Simulation summary

We ran revPBE+D3(BJ) on In2PAs (P-4m2) and found that its volume is 26.8 Å³/atom.